Simulation summary

With r2SCAN, we obtain for W on Hf's site next to interstitial H in HfZrO4 (Pc) (polar orthorhombic phase, Hf and Zr in alternate (001) planes, charge -2, C1 symmetry) a length of the defect's H-W bond of 1.709 Å and a net integrated spin magnetization of 1 μ_B. Calculations on the aqueous cleavage of the Si-F bond of Si(OH)3-F by OH⁻ (1 further explicit water, etchant at 1 mol/L, associative path) with PBE0-D3(BJ)/SMD//B3LYP-D4 (remark: this method missed its lab check; with so few waters the separated reactants lie too high, so the etchant seems too reactive) yield a free energy of the pre-reaction complex with respect to the isolated reactants at 25 °C of -42.7 kJ/mol, an activation free energy ΔG‡ from the isolated reactants to TS1 at 25 °C (H transfer with formation of the Si-O bond) of 5.6 kJ/mol, a G_rel of the intermediate (adduct, 25 °C, separated reactants as reference) of -43.8 kJ/mol, a free energy of the second transition state (Si–F bond breaking) relative to the isolated reactants at 25 °C of -32.4 kJ/mol and a product-complex free energy at 25 °C, referenced to the free reactants of -57.7 kJ/mol. Calculations on the reaction Hf* + 4 F* + SiH4(g) → Hf vacancy + HfHF3(g) + SiH3F(g) at a top Hf atom (originally bonded to 6 F) on HfF4(-111) slab (1.78 nm² cell) with RPBE//r2SCAN+rVV10 (remark: r2SCAN+rVV10 missed its lab check on which materials etch) yield an overall reaction energy, normalised to the number of atoms removed of 2.17 eV. Calculations on an In atom (with a share of the trapped electrons; neighbours O at 2.14, 2.20, 2.25, 2.26 and 2.27 Å; nearest metal Ga at 2.81 Å; 2.0 Å from the defect) at an O vacancy with one H 3.9 Å away (charge -1; as H on metal; the missing O was bonded to 1 In, 2 Ga and 1 Zn; the metals nearest to the vacant site are Ga at 1.8 Å, In at 2.0 Å, In at 2.2 Å, Zn at 2.5 Å and In at 3.2 Å) in amorphous phase of In-Ga-Zn-O with 1:2:1 cation stoichiometry with r2SCAN (remark: not checked against measurements; a learned potential made the glass; the structure isn't a minimum in HSE06; metals trap two of the electrons, and in HSE06 such forms are almost never as stable as charge +1; without the cell's charged background, about 0.2 eV higher per unit of positive charge; with the core hole its sign may differ) yield an In 1s XPS binding energy shift (initial-state approximation) referenced to the mean of all In sites in the defect-free film of -0.04 eV and a change in the atom's initial-state In 1s binding energy on introducing the defect of 0.22 eV.